Computed values

According to transition-state theory on RPBE//r2SCAN+rVV10, the etch step Cl2(g) → Cl (on a further H) + Cl (on the site's own Ge and its neighbour Ge), with the surface's Ge-Ge (the named bond) and Ge-Ge and Ge-H parted, which frees HCl (the first reaction of Cl2 near the Ge-Ge back bond of (*Ge)(*GeH)GeCl2; once the site has reacted with 1 HCl) on Ge(110) with a full layer of H, one on each top Ge atom (simulation cell with a 1.36 nm² cross-section parallel to the surface) (remark: r2SCAN+rVV10 missed its lab check on barriers; a lower path may exist; another bond may react more easily) has a log10 r (r in s⁻¹ per free site) from the gas phase at 1 Torr, 25 °C of -5.8, a log10 r (r in s⁻¹ per free site) from the gas phase at 1 Torr, 250 °C of -2.1 and a log10 r (r in s⁻¹ per free site) from the gas phase at 1 Torr, 600 °C of -0.1.
According to transition-state theory on HSE06-D3(BJ)//r2SCAN+rVV10, the reaction O-ZnMe* + NH3 → O-Zn(NH2)* + CH4 (co-reactant's ligand exchange; following O-H* + ZnMe2 → O-ZnMe* + CH4; the grafted Zn is bonded to one O of the surface) on α-cristobalite SiO$_{2}$(101) with a single-silanol surface concentration of 4.9 × 10¹⁴ cm⁻² (calculated in a cell of 1.63 square nanometers) (remark: r2SCAN+rVV10 missed its lab check on barriers) has a log10 of the barrier-crossing rate in s⁻¹ per vacant site from the gas phase at 200 °C and 1 Torr of 0.4, a log10 of the barrier-crossing rate in s⁻¹ per vacant site from the gas phase at 300 °C and 1 Torr of 0.6, a log10 of the barrier-crossing rate in s⁻¹ per vacant site from the gas phase at 400 °C and 1 Torr of 0.8, a base-10 logarithm of the forward reaction rate constant (s⁻¹) from the adsorbed complex at 100 °C of -0.8, a base-10 logarithm of the forward reaction rate constant (s⁻¹) from the adsorbed complex at 200 °C of 1.9 and a base-10 logarithm of the forward reaction rate constant (s⁻¹) from the adsorbed complex at 300 °C of 3.6.
At the transition-state theory on rev-vdW-DF2//r2SCAN+rVV10 level, the reaction GeH3CH3(g) → GeH2CH3* + H* (dissociative adsorption) at neighbouring atoms of two dimers in one row (bare Si and bare Si) on H-terminated Si(001)-(2×1) except at the reaction site (cell cross-section 2.36 nm² parallel to the surface) (remark: r2SCAN+rVV10 missed its lab check on barriers) shows a log10 r (r in s⁻¹ per free site), from the gas phase at 1 Torr and 600 °C of 4.4, a log10 r (r in s⁻¹ per free site), from the gas phase at 1 Torr and 800 °C of 4.0, a log10 r (r in s⁻¹ per free site), from the gas phase at 1 Torr and 1000 °C of 3.7, a log10 of the surface reaction rate constant in s⁻¹, starting from the adsorbed state, at 400 °C of 11.6, a log10 of the surface reaction rate constant in s⁻¹, starting from the adsorbed state, at 600 °C of 11.7 and a log10 of the surface reaction rate constant in s⁻¹, starting from the adsorbed state, at 800 °C of 11.7.
At the transition-state theory on rev-vdW-DF2//r2SCAN+rVV10 level, the etch step (*N)2(*NH)SiCl + HF(g) → (*N)(*NH)SiClF + *NH (HF breaking the Si-N back bond (to *N)) on β-Si$_{3}$N$_{4}$(0001) with a mixed termination of 6.0 NH and 6.0 Cl per nm² (computational cell spanning 1.50 nm² in the surface plane) (remark: r2SCAN+rVV10 missed its lab check on barriers; a higher saddle may lie on the way) shows a log₁₀ of the barrier-crossing rate (s⁻¹ per free site) from the gas phase at 25 °C and 1 Torr of -21.5, a log₁₀ of the barrier-crossing rate (s⁻¹ per free site) from the gas phase at 250 °C and 1 Torr of -11.3, a log₁₀ of the barrier-crossing rate (s⁻¹ per free site) from the gas phase at 600 °C and 1 Torr of -5.8 and a log10 k (k in s⁻¹, reaction from the adsorbed state, 25 °C) of -15.1.